- NH₃* → NH₂* + H* on Ir(111) precovered with 1.9 CH₂CHCH₂/nm², supercell area of 1.03 nm²: harmonic transition-state theory on r2SCAN+rVV10//rev-vdW-DF2 (remark: the same calculation in rev-vdW-DF2 missed its lab check on clean surfaces' barriers; any barrier to entering the layer is left out) log10 of the probability of reaction per impinging gas molecule at 300 °C, provided the layer does not block it -3.3
- clean (110) surface of RuAl, C atom (bonded to H, 2 C and Co, and to Ru of the surface) of intact adsorbed CoCp2, adsorption density 1.00 nm⁻²: r2SCAN ΔSCF on r2SCAN+rVV10 geometries (remark: not checked against measurements; partly dissociated, with a bond stretched by over 18%; may be in another magnetic state; at best metastable, as a reacted form is lower) work-function-corrected C 1s binding energy shift vs. C with 4 bonded H neighbours in CH₄ vapour (Φ of the adsorbate-free surface added) -1.95 eV, initial-state C 1s binding energy shift (vs. C bound to 4 H in gaseous CH₄, work function of the adsorbate-free surface added) 2.18 eV, final-state (FS) term of the C 1s CLS (ref. C bound to 4 H in CH₄ gas, adsorbate-free surface WF added) -4.13 eV